Simulation summary

| crystal | space group | case | theory | remark | result |
|---|---|---|---|---|---|
| CrCo3 | P4/mmm | V_Co^{0} (next to 8 Co and 4 Cr), 32 atoms per supercell | r2SCAN+rVV10 | - | density of states within about 0.4 eV of the Fermi level 0.921 states/eV per atom; spin polarisation near the Fermi level -25.73 %; net spin moment of the cell 39.87 μB; largest spin moment on one atom 1.951 μB |
| SnSi3 | P3m1 | Sb_Si (site 3 of 9), 1/27 substitution | TM | - | density of states within about 0.4 eV of the Fermi level 0.186 states/eV per atom |
| Cu5SnAs | P4/mmm | - | r²SCAN | - | density of states within about 0.4 eV of the Fermi level 0.264 states/eV per atom |
| HfTaNb6 | Amm2 | - | GGA-PBEsol | - | density of states within about 0.4 eV of the Fermi level 1.391 states/eV per atom |
| ScCoP | Pnma | neutral Co vacancy, 24-atom cell | r²SCAN | - | density of states within about 0.4 eV of the Fermi level 0.430 states/eV per atom; spin polarisation near the Fermi level -17.01 %; net spin moment of the cell 5.249 μB; largest spin moment on one atom 0.973 μB |
| RhHg2 | P4/mmm | Mg_Hg, 1/16 substitution | WC | - | density of states within about 0.4 eV of the Fermi level 0.404 states/eV per atom |
| Ti2TaSi6 | C222 | - | SOGGA | - | density of states within about 0.4 eV of the Fermi level 0.318 states/eV per atom |
| TiSe2 | P63/mmc | - | HSE12s | - | density of states within about 0.4 eV of the Fermi level 0.228 states/eV per atom |
| Ta4Cr3C7 | R3 | - | GGA-PBEsol | - | density of states within about 0.4 eV of the Fermi level 0.512 states/eV per atom; spin polarisation near the Fermi level 25.40 %; largest spin moment on one atom 1.503 μB |
| Hf6FeNi | C2/m | V_Hf^{0} (12-fold site), 32 atoms per supercell | r²SCAN | - | density of states within about 0.4 eV of the Fermi level 0.945 states/eV per atom |
| Rh3Al | P4/mbm | - | DFT-LDA | - | density of states within about 0.4 eV of the Fermi level 0.879 states/eV per atom |
| Y2Ni2Cu3 | C2/m | V_Cu^{0} (6-fold site), 28 atoms per supercell | GGA-PBEsol | - | density of states within about 0.4 eV of the Fermi level 0.621 states/eV per atom |
| MnFe2Sn | R-3m | neutral Sn vacancy, 32-atom cell | r²SCAN | - | density of states within about 0.4 eV of the Fermi level 0.723 states/eV per atom; spin polarisation near the Fermi level -24.42 %; net spin moment of the cell 33.88 μB; largest spin moment on one atom 3.783 μB |
| 9R-BaRuO3 | - | - | SCAN+rVV10 | - | density of states within about 0.4 eV of the Fermi level 0.585 states/eV per atom |
| Mo9Pt2Ag | P2/m | neutral Pt-on-Mo antisite (site 1 of 4), 24-atom cell | HSE | - | density of states within about 0.4 eV of the Fermi level 0.587 states/eV per atom |
| Mg4CuGa | I422 | Cd_Mg, 1/16 substitution | r²SCAN | - | density of states within about 0.4 eV of the Fermi level 0.350 states/eV per atom |
| Sc3ZnAl3Si2 | P-62m | Au_Zn, Au doping level: 25% | HSE | - | density of states within about 0.4 eV of the Fermi level 0.373 states/eV per atom |
| Nb2Pt3S6Se4 | P3m1 | V_S^{0} (site 3 of 6), 45 atoms per supercell | vdW-DF3-opt2 | - | density of states within about 0.4 eV of the Fermi level 0.387 states/eV per atom |
| α-Ti | P63/mmc | Ga substituting for Ti, 1 in 36 | r2SCAN+SOC | - | density of states within about 0.4 eV of the Fermi level 1.107 states/eV per atom |
| Nb13W3 | Amm2 | - | optPBE-vdW | - | density of states within about 0.4 eV of the Fermi level 1.193 states/eV per atom |
| Ba4AsSe2 | Cmcm | Al substituting for As, 16.7% Al | r²SCAN | - | density of states within about 0.4 eV of the Fermi level 0.545 states/eV per atom |
| NiSn2 | Pnma | - | r²SCAN | - | density of states within about 0.4 eV of the Fermi level 0.468 states/eV per atom |
| CaPdCuZn | R3m | Sr_Ca, 1/8 substitution | SOGGA | - | density of states within about 0.4 eV of the Fermi level 0.422 states/eV per atom |
| 2H-NbS2 | - | As_S, 1/16 substitution | HSE06+D3(BJ) | doubtful: the cells may differ in a second way, such as a distortion that only some of them made, so their differences needn't come from the stated change | density of states within about 0.4 eV of the Fermi level 0.446 states/eV per atom |
| L21 NbRu2Al | - | Li_Nb, Li doping level: 25% | MN12-SX | - | density of states within about 0.4 eV of the Fermi level 0.394 states/eV per atom |
| InBiS2 | R-3m | - | BEEF-vdW | - | density of states within about 0.4 eV of the Fermi level 0.159 states/eV per atom |
| Pt2CuAl | P4/mmm | Ca_Pt, 1/16 substitution | GGA-PBEsol | - | density of states within about 0.4 eV of the Fermi level 0.251 states/eV per atom |
| LaPdGa | P31m | Zn substituting for Ga, 1 in 9 | GGA-PBEsol | - | density of states within about 0.4 eV of the Fermi level 0.624 states/eV per atom |
| Sn3S4Te2 | C2/m | - | HSE06+D3(BJ) | - | density of states within about 0.4 eV of the Fermi level 0.071 states/eV per atom |
| Ba3ScTi2O9 | P-3m1 | V_Ti^{0}, 30 atoms per supercell | SOGGA | doubtful: a missing or small moment may come from starting with too little spin, or none | density of states within about 0.4 eV of the Fermi level 0.612 states/eV per atom; spin polarisation near the Fermi level -4.42 %; net spin moment of the cell 0.239 μB; largest spin moment on one atom 0.052 μB |
| KRuO3 | R-3 | V_Ru^{0}, 70 atoms per supercell | GGA-PBEsol | - | density of states within about 0.4 eV of the Fermi level 0.497 states/eV per atom |
| Mn2FeSi | I4/mmm | Mn_Fe^{0}, 32 atoms per supercell | r²SCAN | - | density of states within about 0.4 eV of the Fermi level 0.748 states/eV per atom; spin polarisation near the Fermi level -5.54 % |